According to r2SCAN+U, K<sub>6</sub>Fe<sub>2</sub>O<sub>5</sub> (space group Cm) has a largest spin moment within a sphere of 3.23 μB.
At the r2SCAN+rVV10 shifted to the HSE06 gap level, Rb<sub>3</sub>YNp<sub>2</sub>Se<sub>6</sub> (space group C2/m) shows a refractive index at long wavelengths of 2.32, an electronic permittivity of 5.37, a refractive index at 589 nm of 2.70, a birefringence at long wavelengths of 0.277, a birefringence at 589 nm of 0.744 and an onset of direct absorption at 1 per μm of 1.94 eV.
According to r2SCAN + spin-orbit coupling, C<sub>2</sub>H<sub>6</sub>N<sub>8</sub>O<sub>3</sub>Pb (space group P2<sub>1</sub>/c) has a valence spin splitting of 0.00 meV, a valence spin splitting coefficient α of 0.00 eV Å, a conduction spin splitting of 0.00 meV and a conduction spin splitting coefficient α of 0.00 eV Å.
At the r2SCAN meta-GGA level, Ba<sub>2</sub>CdPuO<sub>6</sub> (space group P2<sub>1</sub>/c) shows a magnetic moment of 0.0 μB/atom.
At the r2SCAN meta-GGA level, AgPd<sub>2</sub>O<sub>4</sub> (space group C2/m) shows a nearest neighbours (Pd–O) of 2.04 Å and a nearest neighbours (Ag–O) of 2.17 Å.
According to r2SCAN+rVV10 shifted to the HSE06 gap, C<sub>4</sub>H<sub>12</sub>CuN<sub>8</sub> (space group P-1) has a refractive index at long wavelengths of 1.78, an electronic permittivity of 3.15, a refractive index at 589 nm of 1.83, a birefringence at long wavelengths of 0.311, a birefringence at 589 nm of 0.344 and a Abbe number of 18.
According to r2SCAN+rVV10, BaPdSb (space group I41md) has a colour CIELAB (L*) of 70, a colour CIELAB (a*) of -3, a colour CIELAB (b*) of 16 and a colour CIELAB (C*) of 16.
At the r2SCAN meta-GGA level, ZrNiAl5 (space group P4/mmm) shows an interband ε2 (3 eV) of 17 and an interband ε2 (5 eV) of 11.
At the r2SCAN meta-GGA level, Sr<sub>2</sub>AgGe<sub>2</sub>Si (space group Fmmm) shows an electrons per atom (filled shells, Si 3p) of 3.4 and a band centre from the Fermi level (filled shells, Si 3p) of -2.85 eV.
According to r2SCAN meta-GGA, K<sub>2</sub>CdSiO<sub>4</sub> (space group Pca2<sub>1</sub>) has an electron effective mass of 0.48 m_e.
At the r2SCAN meta-GGA level, ZrTiFe<sub>2</sub>Ir<sub>2</sub>Al<sub>2</sub> (space group P-4m2) shows a calculated least direct gap of 0.58 eV and a calculated band gap with spin-orbit coupling of 0.51 eV.
At the r2SCAN meta-GGA level, Y<sub>2</sub>Rh<sub>5</sub>InB<sub>2</sub> (space group P4/mbm) shows a unscreened plasma energy of free electrons of 3.04 eV, a least unscreened plasma energy over polarisations of 2.53 eV, a lowest plasmon of 12.79 eV, a sunlight absorbed by an opaque piece of 47 %, a daylight through a 10 nm film of 26 % and a width of hyperbolic range of 0.00 eV.
At the r2SCAN+rVV10 level, Sr<sub>3</sub>PtBi<sub>3</sub> (space group C2/m) shows a states at Fermi level with spin-orbit coupling of 0.49 per eV per atom.
According to r2SCAN+rVV10, KCe<sub>2</sub>AgSe<sub>4</sub> (space group Cmcm) has a mean Bader basin volume (K) of 21.7 Å³, a mean Bader basin volume (Ag) of 21.4 Å³, a mean Bader basin volume (Ce) of 21.3 Å³ and a mean Bader basin volume (Se) of 36.1 Å³.
According to r2SCAN meta-GGA, La<sub>2</sub>IrZn<sub>2</sub> (space group C2/m) has a permittivity at 633 nm (ε1) of -1.7 and a permittivity at 633 nm (ε2) of 16.
At the r2SCAN meta-GGA level, Ru<sub>2</sub>RhPt<sub>6</sub> (space group C2/m) shows a unscreened plasma energy of free electrons of 6.04 eV, a least unscreened plasma energy over polarisations of 5.57 eV, a plasmonic quality −ε1/ε2 at 633 nm of 1.1, a sunlight absorbed by an opaque piece of 19 %, a daylight through a 10 nm film of 13 % and a width of hyperbolic range of 0.00 eV.